First-principles data

Al₂GaInSb₂As₂ (P222, #16), superlattice period 2 + 2
functional: DFT (r2SCAN)
mean separation ⟨d⟩ between arsenic and its 6 closest neighbors: 2.833 Å